| Crystal | Space group | System | Theory | Remark | Result |
|---|---|---|---|---|---|
| AgNiRu | Fmm2 | - | PBE | - | volume 14.5 Å³/atom |
| ordered Ga0.25Al0.75N | P-43m | -1% biaxial strain in the (001) plane | PBEsol | - | static dielectric constant 8.8 |
| VNa3F8 | Cmcm | - | PBE+U | - | volume 15.3 Å³/atom |
| Al3P3N8 | P-6 | - | r2SCAN | - | mean electron effective mass 0.49 m_e |
| GeC3Si6 | Cm | -1% biaxial strain in the (001) plane | GFN1-xTB (tight binding) | - | volume 15.2 Å³/atom |
| SnMg4SiO8 | F-43m | - | PBE | - | mean electron effective mass 0.33 m_e |
| ZrHfPbBaO6 | Pmmm | -1.5% biaxial strain in the (001) plane | PET-OMat-S (machine-learned potential) | - | energy relative to the unstrained cell 6.405 meV/atom; mean in-plane stress, positive in tension -4.746 GPa |
| cubic SrZrO3 | Pm-3m | +3% biaxial strain in the (111) plane | rigid-ion Morse (force field) | - | energy relative to the unstrained cell 21.92 meV/atom; mean in-plane stress, positive in tension 7.963 GPa |
| ZnKCO3F | P-6m2 | on the lattice of KCdCO3F | r2SCAN | - | mean electron effective mass 0.41 m_e |
| SnSi5C6 | Pm | - | PBEsol | - | shortest distance from C to its first shell of neighbours 1.835 Å; longest distance from C to its first shell of neighbours 2.133 Å |
| GeSi3C3Sn | P3m1 | - | WC | doubtful: it includes the strain energy of another functional's geometry | formation energy 0.39 eV/atom |
| InS | - | isolated sheet | HSE06@PBE | - | calculated band gap 2.42 eV |